Calculated properties

According to r2SCAN0, monoclinic Bi2InSe4Cl (space group C2/m) has a computed band gap of 2.46 eV.

According to HSE06, monoclinic Pt3IrGe4 (space group C2/m) has a computed band gap of 0.00 eV.

According to HSEsol, orthorhombic CIF3 (space group Cmc2_1) (-1.5% biaxial strain in the (010) plane) has a computed band gap of 4.60 eV.

At the r²SCAN level, hexagonal ZrScZn4 (space group P6_3mc) (on the lattice of ScAgZn4) shows a computed band gap of 0.00 eV.

According to HSE06, monoclinic KFeSe2 (space group C2/c) (+0.75% biaxial strain in the (001) plane) has a computed band gap of 2.01 eV.

According to HSE06, orthorhombic NbIrSi (space group Pnma) has a computed band gap of 0.00 eV.

At the rSCAN level, hexagonal Ta2CoAl3 (space group P6_3/mmc) shows a computed band gap of 0.00 eV.

According to HSE06, orthorhombic CrTiF5 (space group Immm) (remark: doubtful) has a computed band gap of 2.38 eV.

According to PBEsol, hexagonal ScTiPd (space group P-62m) (on the lattice of ScTiNi) has a computed band gap of 0.00 eV.

According to PBEsol, rhombohedral Ge3Si4C3 (space group R3m) (at 4.5 GPa) has a computed band gap of 0.00 eV.

According to HSE06, tetragonal Sr2AgAuBi2 (space group P-4m2) (+2% uniaxial strain along [100], other dimensions held) has a computed band gap of 0.00 eV.

At the r2SCANh level, Ag2ZnSnS4 (space group I-42m) shows a computed band gap of 1.28 eV.